First-principles data

diamond cubic silicon (Fd-3m), defect pair of a substitutional B impurity and a native Si interstitial, total magnetization (μB): 0 for q = +1, 1 for q = 0 by HISS (remark: one charge is never the lowest (negative U); such values missed their lab check) → vertical optical ionization energy, electron to the conduction band, initial charge state 0 1.05 eV, Eem for hole capture at q = 0 (vertical, if radiative) 0.36 eV
α-Al2O3 (R-3c), interstitial Cu, net spin 0 μB at charge +1 and 1 μB at charge 0 by HISS (remark: one charge is never the lowest (negative U); such values missed their lab check) → vertical optical ionization energy, electron to the conduction band, initial charge state 0 3.12 eV, Eem for hole capture at q = 0 (vertical, if radiative) 6.33 eV
α-quartz silica (P3221), defect pair of a substitutional S impurity at the O site and a substitutional Zr impurity at the Si site, total magnetization (μB): 0 for q = 0, 1 for q = -1 by DFT-r2SCAN (remark: such energies were too low in their lab check) → vertical optical ionization energy, electron to the conduction band, initial charge state -1 1.71 eV, Eem for hole capture at q = -1 (vertical, if radiative) 4.89 eV
4H-silicon carbide (P63mc), substitutional Fe impurity at the Si site, at a hexagonal (h) Si lattice site, total spin moment 5 μB in the -1 charge state and 4 μB in the -2 charge state by DFT-r2SCAN (remark: one charge would lose its carrier to a band; such energies were too low in their lab check) → vertical optical ionization energy, electron to the conduction band, initial charge state -2 0.20 eV, Eem for hole capture at q = -2 (vertical, if radiative) 2.40 eV